Simulation summary

At the r2SCAN+U+rVV10 level, Rb2VIBr5 (space group Imm2) shows a magnetization of 0.040 T.
According to r2SCAN+rVV10, Rb3ScU2Se6 (space group C2/m) has a magnetization of 0.19 T.
According to r2SCAN meta-GGA, Y2NiRh4P3 (space group P-4m2) has a magnetization of 0.047 T and a spin polarization at the Fermi level of -33 %.
At the r2SCAN+rVV10 level, C28H22Cl2CuN6O2S2 (space group P-1) shows a magnetization of 0.018 T.
According to r2SCAN meta-GGA, Fe5Ni7 (space group C2/m) has a magnetization of 1.69 T and a spin polarization at the Fermi level of -54 %.
According to r2SCAN+U, NbVMoO6 (space group C2/c) has a magnetization of 0.47 T.
At the r2SCAN meta-GGA level, PuNiP (space group P63/mmc) shows a magnetization of 1.13 T and a spin polarization at the Fermi level of 75 %.
At the r2SCAN meta-GGA level, Fe5Pt (space group Cmmm) shows a magnetization of 2.27 T and a spin polarization at the Fermi level of -31 %.
According to r2SCAN meta-GGA, Zr2V3Ru (space group R-3m) has a magnetization of 0.010 T and a spin polarization at the Fermi level of -9 %.
According to r2SCAN meta-GGA, V15Mn (space group Cmmm) has a magnetization of 0.074 T and a spin polarization at the Fermi level of -3 %.
At the r2SCAN meta-GGA level, Ba8InGa2 (space group Imm2) shows a magnetization of 0.028 T and a spin polarization at the Fermi level of 69 %.
At the r2SCAN+rVV10 level, Cs2PaBr2Cl4 (space group C2/m) shows a magnetization of 0.038 T.